First-principles data

Q: What does SG4 give for monoclinic Mg1 O8 Sn3 Zn1 (space group #8)?
A: The theoretical widest gap in the density of states around EF is 1.983 eV and the theoretical highest occupied to lowest unoccupied eigenvalue gap is 1.983 eV.

Task: estimate the v2-sregTM result for the hexagonal As1 B1 Nb2(11-20) surface (space group #194) (t_film = 8.4 Å).
Answer: near-Fermi-level density of states (DOS, window half-width ≈ 0.2 eV) 0.558 states/eV per atom

Task: estimate the HSE06 result for a neutral copper interstitial (Cu_i) in trigonal Hf1 Pt2 S10 Sn2 (space group #156) (45 atoms per supercell, pure elements as reference) (remark: doubtful: it includes the strain energy of another functional's geometry).
Answer: formation energy 0.57 eV

Q: What does vdW-DF2 give for a neutral As interstitial in In3GaAs4 (space group Pm) (32-atom cell)?
A: The net magnetic moment of the simulation cell (spin only) is 0.926 μB and the maximum local spin moment is 0.192 μB.

Task: estimate the MACE-MPA-0 (machine-learned potential) result for tetragonal Bi1 N1 Y2 (space group #129).
Answer: E_f -1.30 eV atom⁻¹

Q: What does PBEsol give for a vanadium atom occupying a tantalum lattice site in orthorhombic As1 Fe1 Ta1 (space group #62) (substitution level 1/8)?
A: The near-Fermi-level density of states (DOS, window half-width ≈ 0.4 eV) is 0.617 states/eV per atom.

Q: What does PBEsol+DMFT give for the orthorhombic Ni1 P1 Sc1(100) surface (space group #62) (t_film = 12.5 Å)?
A: The largest persistent d-electron local moment in the paramagnet is 0.071 μB, the maximum equal-time d-shell moment is 1.003 μB and the quasiparticle mass enhancement 1/Z is 1.089.

Q: What does PBEsol give for a thin (100)-oriented layer of Al2 Ga1 V5 (~9 Å slab cut parallel to {110} of the tetragonal parent structure, with Zn occupying the outermost Al sites)?
A: The near-Fermi-level density of states (DOS, window half-width ≈ 0.2 eV) is 0.878 states/eV per atom.

Task: estimate the HSE06 result for triclinic As1 S5 Sc1 Y5 (space group #1).
Answer: near-Fermi-level density of states (DOS, window half-width ≈ 0.4 eV) 0.361 states/eV per atom and mixing energy relative to Sc6AsS5 and Y6AsS5 in the C2/m structure 12.18 meV/atom

Task: estimate the PBEsol result for a thin (0001)-oriented layer of Ac1 At3 (~12 Å thick, outermost At replaced by Cl).
Answer: average nearest-neighbour interatomic distance 3.219 angstrom, thickness excluding van der Waals radii 9.456 angstrom and separation between a replacement atom and the closest atom in the rest of the thin film 2.991 angstrom

Task: estimate the PBEsol result for Ti substituting for Si in TaSi2 (space group P3212) (1 in 18).
Answer: near-Fermi-level density of states (DOS, window half-width ≈ 0.4 eV) 0.338 states/eV per atom

Q: What does r2SCAN give for a palladium atom occupying a ruthenium lattice site (Pd_Ru) (site 1 of 5) in hexagonal Ir1 Ru4 (space group #187) (Pd doping level: 12.5%)?
A: The lattice constant a is 2.718 angstrom, the lattice constant c is 21.63 angstrom, the mean dopant-site bond length (CN = 12) is 2.747 angstrom and the relative change in volume per atom is 1.032 %.